Computed values

## Li3AlGa2S3Se3 [Cm], (010) slab, slab thickness = 11.0 Å
DFT-PBEsol results
valence band maximum below the vacuum level: 5.72 eV

## WSSe [P-3m1], nanosheet, 2 monolayers
DFT (LDA) results
valence band maximum below the vacuum level: 4.71 eV